Computed values

Cl₅In₂MnNa (Cmc2₁); r2SCAN+U+rVV10 shifted to the HSE06 gap; refractive index along the a axis at 589 nm: 2.14; b-axis refractive index at 589 nm: 2.11; n (E ∥ c, λ = 589 nm): 2.09
AlIn₂P₃ (I-4m2); r2SCAN shifted to the HSE06 gap; n(E ⊥ c) at 589 nm: 3.31; n (E ∥ c, λ = 589 nm): 3.25